Calculated properties

clean TiN(100), RuO4 adsorbed on a full inhibitor layer of CF3COOH (bound by CF3COOH → C2O2F3* + ½ H2; 5.6 per nm²), 1.78 nm² of surface per supercell
functional: optB88-vdW//r2SCAN+rVV10
remark: not checked against measurements; its electronic state is in doubt
adsorption energy for molecular (undissociated) adsorption, negative if favourable: -0.31 eV

bcc-Mo(110)/B1-TiC(001)/bcc-Mo(110) trilayer with 4 atomic layers of TiC, written from the bottom layer up, lattice-matched with 7:5:7 surface cells, strains up to 2%, close-packed rows misoriented by 9° at the lower interface and 9° at the upper
functional: DFT (r2SCAN)
remark: this method missed its lab check; an idealized interface
adhesion energy between the TiC and the upper Mo: 3.55 J/m^2

wurtzite AlN, $\mathrm{N_{Al}}$, charge -3, spin 1/2, about C1 symmetry, nucleus: Al with 5 N at 1.83 to 2.17 Å, 1.97 Å from the atom with the most spin
functional: PBEsol on HSE06 geometries
remark: the isotropic part lacks core polarization
a$_{iso}$(²⁷Al): -11.6 MHz
²⁷Al anisotropic hyperfine constant b (A∥ = a + 2b): 0.54 MHz

POF$_3$/Ir(111)
functional: optB88-vdW//rev-vdW-DF2
remark: the same calculation in rev-vdW-DF2 missed its lab check
energy of adsorption (negative = exothermic): -0.43 eV
formation energy ΔE$_f$ with respect to gaseous H$_2$O, PH$_3$, HF and H$_2$: -2.34 eV

substitutional In on an Al site near the amorphous Al$_2$O$_3$/amorphous InGaZn$_4$O$_7$ interface, 0.2 Å into the amorphous InGaZn4O7 from interface 1, at a site bonded to 5 O, Fermi level at the VBM of amorphous InGaZn4O7, against tetragonal In and fcc Al
functional: HISS
remark: one site in one model; a hybrid's energy for a metal is a doubtful reference; not checked against measurements
E^f (q = 0): 3.80 eV

Si at the coincidence interface of Ru(0001) with Si-terminated 3C-SiC(111), solute coverage 1 atom per 0.76 nm², 4:3 coincidence cell, 30° rotation, SiC strained 1.4% and 1.4%
functional: DFT-PBEsol
remark: not checked against measurements; an idealized interface, with no sites tried inside the SiC
minimum segregation energy over all sites, relative to a substitutional site in bulk Ru (negative if bound): -0.39 eV

AlAs(110) clean surface, neutral C atom on As's site, slab model with a 1.36 nm² lateral cell
functional: r2SCAN+rVV10
mean C–host bond length with C in the top atomic layer: 1.97 Å
mean distance from C in the second atomic layer to its bonded host neighbours: 1.99 Å
average carbon–host bond length (carbon in the third atomic layer): 2.00 Å
mean length of the C atom's bonds to the host (in the fourth atomic layer): 2.01 Å
mean bond length ⟨d(C–host)⟩ for C at a site in the 6th atomic layer: 2.01 Å

elementary step CH$_3$CH$_2$CHC* + * → CH$_3$CHCHC* + H* on Mo(110)
functional: r2SCAN+rVV10//rev-vdW-DF2
remark: not checked against measurements
reaction energy for separately adsorbed reactants and products: -0.60 eV

single Ta atom on freestanding 1H-phase WS$_2$ monolayer with two S vacancies on opposite faces at nearest sites, relaxed adsorbed position, 79 atoms per periodic cell of the sheet
functional: HSE06+rVV10 on r2SCAN+rVV10 geometries
E$_{HOMO}$ vs. vacuum level on the side with the atom: -4.94 eV
E$_{LUMO}$ vs. vacuum level on the side with the atom: -4.01 eV

the reaction I2* → 2 I* on Al-terminated γ-TiAl(110)
functional: RPBE//rev-vdW-DF2
remark: not checked against measurements
reaction energy for separately adsorbed reactants and products: -1.48 eV

amorphous indium gallium zinc oxide with an atomic ratio of In:Ga:Zn = 1:1:2, O atom (bonded to 2 In and 2 Zn; 3.76 Å from the defect) at an O vacancy holding two H (charge +2; as one H on metal and a hydroxyl; the missing O was bonded to 1 In, 1 Ga and 2 Zn; nearest metals In at 2.0 Å, Zn at 2.2 Å, Zn at 2.4 Å, Ga at 2.6 Å and Zn at 3.5 Å)
functional: LAK on r2SCAN geometries
remark: such values missed their lab check; a learned potential made the glass; includes a lasting rearrangement of the glass
¹⁷O quadrupolar coupling constant C_Q: 1.80 MHz

amorphous indium gallium zinc oxide with an atomic ratio of In:Ga:Zn = 10:1:1, 13 O atoms (those within 4 Å of the defect) at an O vacancy holding one H (charge +1; as H on metal; the missing O was bonded to 2 In and 1 Ga; nearest metals Ga at 2.0 Å, In at 2.4 Å, In at 2.7 Å, In at 3.1 Å and In at 3.3 Å)
functional: DFT (r2SCAN)
remark: not checked against measurements; a learned potential made the glass; without the cell's charged background, about 0.2 eV higher per unit of positive charge
initial-state ⟨E$_B$(defect) − E$_B$(no defect)⟩ for the O 1s level of the same atoms: 0.18 eV

diamond-cubic Ge (#227), tungsten hopping between interstitial positions, path: the lowest for long-range travel, charge 0
functional: DFT-PBEsol
remark: a change of spin could lower the barrier
migration barrier: 0.84 eV

hydroxylated m-ZrO$_2$(-111) with 4.5 × 10¹⁴ bridging OH/cm², tricarbonyl(trimethylenemethane)ruthenium adsorbed on a full inhibitor layer of 3-hexyne (bound by hexyne + H* → C6H11*; 3.0 per nm²), less one molecule per cell,, at a gas pressure of 10 Pa, in a 1.33 nm² simulation cell
functional: transition-state theory on r2SCAN+rVV10
remark: not checked against measurements; the reference layer relaxed to a lower form; with estimated vibrations
log10 θ$_{mol}$,eq (fractional, non-reactive) at 250 °C: -8.1

amorphous InGaZnO$_4$ (a-InGaZnO$_4$), Ga atom (bonded to 4 O at 1.84 to 1.92 Å), pristine, quenched model 8
functional: HSE06 on r2SCAN geometries
remark: such values missed their lab check; a learned potential made the glass
⁷¹Ga quadrupolar coupling constant C_Q: 21.0 MHz

elementary step SiHCl$_3$* + * → SiHCl$_2$* + Cl* on W(110)
functional: harmonic transition-state theory on RPBE//rev-vdW-DF2
remark: it probably has a faster way to split; the saddle is mainly another motion than the bond's breaking
log10 k$_b$ (s⁻¹ per site, unit coverages) at 300 °C: -12.8
reactive sticking coefficient at 300 °C (log10): -10.7

gas-phase dissociation Hf(CH2SiMe3)Cl3 → HfCl3 + CH2SiMe3
functional: r2SCAN-D4//ωB97X-D3(BJ)
remark: not checked against measurements
bond dissociation energy (BDE) at 0 K: 3.36 eV

elementary step CH$_3$C(O)CHC(CH$_2$)O* + * → CH$_2$C(O)CHC(CH$_2$)O* + H* on Pt(111)
functional: RPBE//rev-vdW-DF2
remark: not checked against measurements
reaction energy for separately adsorbed reactants and products: 0.34 eV

gaseous SiMe2(SMe)⁻, singlet, anion of: (methanethiolato)dimethylsilicon
functional: ωB97X-D3(BJ)
distance from the silicon centre to a ligand carbon atom: 1.942 Å
Si–S distance: 2.244 Å
C–Si–C angle: 98 degrees
C-Si-S bond angle: 100 degrees

the aqueous reaction H2O2 + GeH(GeH3)(SiH3)2 → H2O + GeH(SiH3)2(OGeH3), undissociated molecules at 1 mol/L in pure water, no explicit solvent
functional: DLPNO-CCSD(T)/CBS//B3LYP-D4 plus ωB97M-V/SMD solvation
remark: checked against only a few measurements
free energy of reaction ΔG$_r$ (T = 25 °C): -334.6 kJ mol⁻¹

zinc-blende InSb (#216), $\mathrm{As_{i}}$
functional: hybrid DFT (HSE06)
nearest-neighbour distance d$_{NN}$ of As (neighbour: Sb), charge +1: 2.73 Å

H diffusion toward the bulk at the Ru(0001) surface, 1.7 × 10¹⁴ H atoms/cm², migration from the most favorable site no deeper than 2.15 Å to the most favorable one 2.15–4.3 Å deep
functional: rev-vdW-DF2
overall activation energy (no ZPE): 0.60 eV
barrier zero-point correction ΔZPE: 0.04 eV
frequency factor at 300 °C: 8.9e+12 s⁻¹

gaseous Mo(CO)4(CNMe)⁺, doublet, cation of: tetracarbonyl(methyl isocyanide)molybdenum
functional: ωB97X-D3(BJ)
highest Hirshfeld spin population among the CO ligands: 0.12
Hirshfeld spin population on the methyl isocyanide ligand: 0.06

In-Zn-O in the amorphous phase (In:Zn at. ratio 1:3), O atom (bonded to 3 In and 1 Zn at 1.93 to 2.33 Å), pristine, quenched model 3
functional: LAK on r2SCAN geometries
remark: such values missed their lab check; a learned potential made the glass; the sign means little, as η is near 1
¹⁷O quadrupolar coupling constant C_Q: 3.21 MHz